Computed values

PBEsol on r2SCAN geometries predicts that Ir on N's site in Ta4N5 (I4/m) (the lowest of the inequivalent sites, rich limits set by the pure elements or spontaneous vacancies, ignoring other compounds) (remark: not checked against measurements) has a solution energy (Ta-rich, Ir from bulk Ir) of 2.03 eV and a solution energy (N-rich, Ir from bulk Ir) of 4.29 eV.